{"formula": "LiCaFeAs2", "sg": "P21/c", "xc": "HSE06 hybrid DFT", "calculated band gap [eV]": 1.23}
{"formula": "Li9Cu4Cl7", "sg": "Cmmm, orthorhombic", "xc": "optB86b-vdW", "average volume per atom [A^3/atom]": 16.4}